{"compound": "orthorhombic Tl3In2P3S3", "space_group": "No. 25", "method": "PET-OMat-S (machine-learned potential)", "bulk modulus B [GPa]": 29}
{"compound": "trigonal VWC", "space_group": "No. 157", "method": "PET-OMAD-S (machine-learned potential)", "bulk modulus B [GPa]": 279}
{"compound": "monoclinic Mg2Cd4SeSTe4", "space_group": "No. 5", "method": "r2SCAN", "bulk modulus B [GPa]": 49}
{"compound": "cubic KLi2Sb", "space_group": "No. 225", "method": "PBEsol", "bulk modulus B [GPa]": 27}
{"compound": "tetragonal Y2RuZn", "space_group": "No. 123", "method": "MACE-MPA-0 (machine-learned potential)", "bulk modulus B [GPa]": 73}
{"compound": "orthorhombic In2Ga2P3Sb", "space_group": "No. 35", "method": "PBEsol", "bulk modulus B [GPa]": 65}
{"compound": "triclinic HgZn4Te3S2", "space_group": "No. 1", "method": "PET-OMAD-S (machine-learned potential)", "bulk modulus B [GPa]": 55}
{"compound": "monoclinic Sn2Ge3Si3", "space_group": "No. 8", "method": "PBEsol", "bulk modulus B [GPa]": 67}